| Formula | Space group | Case | Theory | Remark | Result |
|---|---|---|---|---|---|
| Cd2Zn6S5Te3 | P3m1 | In substituting for Zn (site 5 of 6), 1 in 18 | DFT (r2SCAN) | - | ΔE_sub 1.69 eV |
| LiSr3TaO6 | No. 167 | neutral vacancy on the Sr sublattice, 44-atom cell, chemical potentials of the pure elements | DFT (r2SCAN) | doubtful: it includes the strain energy of another functional's geometry | defect formation energy 9.17 eV |
| ordered Hf0.8Zr0.2S0.2Te1.8 | - | neutral vacancy on the Te sublattice (site 4 of 9) in a sheet, supercell of 30 atoms | DFT-PBEsol | - | work function φ 4.65 eV |
| Mo4GaS8 | No. 216 | - | HSE12s | - | largest local magnetic moment (spin contribution) 0.249 μ_B |
| Si3Ge2Sn(100) | No. 119 | 6.0 Å thick hydrogen-passivated film | DFT (r2SCAN) | - | E_surf with the bulk solid and H2 molecules as reference states 0.226 J m⁻² |
| Mo3Zn2N | P4132 | O substituting for N, 1 in 4 | DFT (LDA) | doubtful: it includes the strain energy of another functional's geometry | ΔE_sub -0.12 eV |
| La2NiGaSi2(100) | No. 44 | 6.2 Å thick layer | hybrid DFT (HSE06) | doubtful: it includes the strain energy of another functional's geometry | specific surface energy 1.42 J m⁻² |
| Cs2PdAuO4(010) | No. 38 | 7.8 Å thick layer | DFT-PBEsol | - | density of states N(E) averaged over approximately E_F ± 0.2 eV 0.730 states/eV per atom |
| thortveitite-type indium disilicate | - | Pt at the In position, site fraction 1/6 | DFT (r2SCAN) | - | net magnetic moment of the simulation cell (spin only) 1 μ_B; largest local magnetic moment (spin contribution) 0.603 μ_B |
| La2Au3Al4Ge | No. 115 | - | DFT (r2SCAN) | - | cell parameter a 4.452 Å; unit-cell parameter c 10.43 Å |
| SrMgGe(001) | No. 62 | 16.9 Å thick layer | hybrid DFT (HSE06) | - | ionisation energy 2.33 eV |
| CaFeIrP2(100) | No. 119 | 7.8 Å thick layer | PET-OMat-S (machine-learned potential) | doubtful: the cells may differ in a second way, such as a distortion that only some of them made, so their differences needn't come from the stated change | specific surface energy 1.18 J m⁻² |
| RhSnS | No. 2 | Te at the S position, site fraction 1/12 | hybrid DFT (HSE06) | - | calculated largest gap near E_F 0.475 eV; calculated occupied-unoccupied gap 0.475 eV |
| YNiAl3(001) | No. 62 | 21.1 Å thick layer | HSEsol | - | work function φ 2.97 eV |
| InGa2Te3 | No. 8 | freestanding sheet, 2-layer | r2SCAN+rVV10 | - | cleavage energy 0.26 J m⁻² |
| Ag2GaAl4(11-20) | No. 166 | 7.5 Å thick layer | DFT-PBEsol | - | calculated energy gap 0.00 eV |
| Y6CoBr10 | No. 2 | - | DFT (r2SCAN) | - | magnetic moment per atom 0.06 Bohr magnetons per atom |
| Zr2VCo3 | No. 166 | neutral vacancy on the vanadium sublattice, 24-atom cell, chemical potentials of the pure elements | DFT (r2SCAN) | - | defect formation energy 2.37 eV |
| Ti4MoC5 | No. 166 | N at the C position (site 1 of 3), site fraction 1/20 | BEEF-vdW | - | density of states N(E) averaged over approximately E_F ± 0.4 eV 0.297 states/eV per atom |
| SrRu2GeP | I4mm | neutral O interstitial, 25-atom cell | optB88-vdW | - | density of states N(E) averaged over approximately E_F ± 0.4 eV 0.379 states/eV per atom |
| calcium-intercalated graphite (CaC6) | - | (10-10) surface, 6.2 Å thick layer | v2-sregTM | - | work function φ 3.20 eV |
| Zr5S2 | No. 2 | neutral Zr-on-S antisite defect, supercell of 28 atoms | DFT (r2SCAN) | - | average outward displacement of the defect's nearest neighbors 0.124 Å; largest displacement of a host atom 0.383 Å |
| Mg2BeCd3Te6 | No. 156 | - | PET-OMat-S (machine-learned potential) | - | elastic stiffness c44 12.17 GPa; Poisson's ratio from the Hill-averaged bulk and shear moduli 0.338 |
| HfSn3O8 | No. 8 | neutral vacancy on the Sn sublattice (site 3 of 3), 36-atom cell, chemical potentials of the pure elements | DFT (r2SCAN) | - | defect formation energy 11.82 eV |